With r2SCAN, we obtain for KHoBeF6 (P21/m) (at 300 K) a κ_ph of 1.3 W/(m K), a lattice thermal conductivity κ_pure of isotopically pure material of 1.3 W/(m K), a κ_L at 100 nm grain size of 1.2 W/(m K), a thermal diffusivity α (lattice only) of 0.48 mm²/s, an isochoric heat capacity per unit volume of 2.60 MJ/(m³ K) and an anharmonic linewidth/frequency (heat-capacity-weighted, %) of 6.1.
With r2SCAN+U, we obtain for monoclinic SrLaNiRuO6 (#7) (temperature: 600 K) a κ_ph of 2.2 W/(m K), a lattice thermal conductivity κ_pure of isotopically pure material of 2.2 W/(m K), a κ_L at 100 nm grain size of 1.8 W/(m K), a thermal diffusivity α (lattice only) of 0.68 mm²/s, an isochoric heat capacity per unit volume of 3.20 MJ/(m³ K) and an anharmonic linewidth/frequency (heat-capacity-weighted, %) of 5.4.
Calculations on 10H-zinc sulphide (#186) (temperature: 600 K) with r2SCAN yield a κ_ph of 12 W/(m K), a lattice thermal conductivity κ_pure of isotopically pure material of 12 W/(m K), a κ_L at 100 nm grain size of 5.6 W/(m K), a thermal diffusivity α (lattice only) of 5.6 mm²/s, an isochoric heat capacity per unit volume of 2.06 MJ/(m³ K) and an anharmonic linewidth/frequency (heat-capacity-weighted, %) of 4.0.
With r2SCAN, we obtain for Gd3Cu3Sb4 (I-43d) (at 600 K) a κ_ph of 1.2 W/(m K), a lattice thermal conductivity κ_pure of isotopically pure material of 1.2 W/(m K), a κ_L at 100 nm grain size of 0.98 W/(m K), a thermal diffusivity α (lattice only) of 0.66 mm²/s, an isochoric heat capacity per unit volume of 1.85 MJ/(m³ K) and an anharmonic linewidth/frequency (heat-capacity-weighted, %) of 2.8.
Calculations on chalcopyrite-ordered In0.5Ga0.5As (temperature: 600 K) with r2SCAN+rVV10 yield a lattice thermal conductivity κ_L in the a direction of 7.7 W/(m K), a κ_lat (b axis) of 7.7 W/(m K) and a lattice thermal conductivity κ_l in the c direction of 6.9 W/(m K).
Calculations on monoclinic NiPtS4 (#10) (temperature: 600 K) with r2SCAN+rVV10 yield a κ_ph of 25 W/(m K), a lattice thermal conductivity κ_pure of isotopically pure material of 26 W/(m K), a κ_L at 100 nm grain size of 14 W/(m K), a thermal diffusivity α (lattice only) of 12 mm²/s, an isochoric heat capacity per unit volume of 2.15 MJ/(m³ K) and an anharmonic linewidth/frequency (heat-capacity-weighted, %) of 0.75.
Calculations on cubic TiMnCoSi (#216) (temperature: 300 K) with r2SCAN yield a κ_ph of 56 W/(m K), a lattice thermal conductivity κ_pure of isotopically pure material of 62 W/(m K), a κ_L at 100 nm grain size of 35 W/(m K), a thermal diffusivity α (lattice only) of 18 mm²/s, an isochoric heat capacity per unit volume of 3.09 MJ/(m³ K) and an anharmonic linewidth/frequency (heat-capacity-weighted, %) of 0.19.
With r2SCAN+rVV10, we obtain for monoclinic TeSe5 (#5) (temperature: 300 K) a lattice thermal conductivity κ_L in the a direction of 0.82 W/(m K), a κ_lat (b axis) of 0.96 W/(m K) and a lattice thermal conductivity κ_l in the c direction of 2.9 W/(m K).
With r2SCAN, we obtain for monoclinic Na3BiO4 (#13) (temperature: 600 K) a lattice thermal conductivity κ_L in the a direction of 1.6 W/(m K), a κ_lat (b axis) of 1.3 W/(m K) and a lattice thermal conductivity κ_l in the c direction of 1.8 W/(m K).
With r2SCAN+U, we obtain for Ba2Ni7F18 (P-1) (at 300 K) a κ_ph of 3.0 W/(m K), a lattice thermal conductivity κ_pure of isotopically pure material of 3.0 W/(m K), a κ_L at 100 nm grain size of 2.3 W/(m K), a thermal diffusivity α (lattice only) of 1.1 mm²/s, an isochoric heat capacity per unit volume of 2.87 MJ/(m³ K) and an anharmonic linewidth/frequency (heat-capacity-weighted, %) of 2.1.
With r2SCAN+rVV10, we obtain for GeP2Se6 (R3) (at 300 K) a lattice thermal conductivity κ_L in the a direction of 3.5 W/(m K), a κ_lat (b axis) of 3.5 W/(m K) and a lattice thermal conductivity κ_l in the c direction of 0.90 W/(m K).
Calculations on rhombohedral MgAl2Se2S2 (#166) (temperature: 300 K) with r2SCAN+rVV10 yield a κ_ph of 16 W/(m K), a lattice thermal conductivity κ_pure of isotopically pure material of 17 W/(m K), a κ_L at 100 nm grain size of 8.6 W/(m K), a thermal diffusivity α (lattice only) of 9.5 mm²/s, an isochoric heat capacity per unit volume of 1.63 MJ/(m³ K) and an anharmonic linewidth/frequency (heat-capacity-weighted, %) of 0.98.